We ran r²SCAN+rVV10 on LiMgCN$_{5}$ [P2/m] and found that its D$_{calc}$ is 2.23 g/cm3, its energy above the convex hull of competing phases is 82 meV atom⁻¹ and its atomisation energy per atom is 4.87 eV atom⁻¹. When GdBe2 [Fd-3m] is calculated with DFT-PBE, the net spin moment is 0.0 μ_B/atom. We ran r²SCAN+U+rVV10 on Fr2MnFeCl6 [P-3m1] and found that its maximum magnetic moment on an individual atom is 4.47 μB, its saturation magnetisation μ_0M_s is 0.00 T and its ferromagnetic stabilization energy relative to the lowest competing magnetic order is -1 meV per magnetic atom. As measured, Mg2NiH4 (low-temperature monoclinic, C2/c) has a band gap of 1.68 eV (powder, resistivity and reflection). When magnesium nickel hydride [I$\bar{4}$2m] is calculated with DD-r²SCANH, the calculated band-gap energy is 1.0 eV. When Pt$_{2}$ReMo [Pmm2] is calculated with DFT (r2SCAN), the ΔE$_{f}$ is -0.2 eV atom⁻¹. We ran hybrid DFT (HSE06) on NbLu$_{2}$NaO$_{6}$ [Pnnm] and found that its ΔE$_{f}$ is -3.1 eV atom⁻¹. We ran r²SCAN+rVV10 on Lu$_{2}$OCl [P$\bar{3}$m1] and found that its net spin moment is 0.0 μ_B/atom. When potassium metaarsenate [Pbcn] (gap: G0W0, wavelength: 589, thickness: 500) is calculated with an independent-particle absorption spectrum (r²SCAN, shifted to G0W0's gap), the calculated absorption onset relative to the band gap is 0.02 eV. When Pt2BiSb [P-6m2] is calculated with DFT (r2SCAN), the net spin moment is 0.0 μ_B/atom. When K$_{2}$VB$_{2}$O$_{6}$ [R$\bar{3}$m] is calculated with r²SCAN+rVV10, the calculated band-gap energy is 0.7 eV. We ran DFT (r2SCAN) on GaLi$_{3}$As$_{2}$ [I$\bar{4}$2d] and found that its mean atomic volume is 18 Å3/atom. When OsSrOF$_{4}$ [C2/c] is calculated with DFT (r2SCAN), the mean atomic volume is 16 Å3/atom. When LiSr3OsO6 [R-3c] is calculated with r²SCAN+rVV10, the net spin moment is 0.0 μ_B/atom. When Hf2Nb2N3 [R-3m] (no spin) is calculated with DFT (r2SCAN), the calculated band-gap energy is 0.0 eV. When Nb2OsB2 [P4/mnc] is calculated with DFT-PBE, the calculated band-gap energy is 0.0 eV. When SrCuN [P42/mmc] is calculated with DFT (r2SCAN), the D$_{calc}$ is 5.28 g/cm3, the energy above the convex hull of competing phases is 28 meV atom⁻¹ and the electronic DOS g(E$_{F}$) is 0.018 per eV per atom.